mercuric cyanamide (HgCN₂) [P2₁/c]
functional: HSE
theoretical band gap: 3.20 eV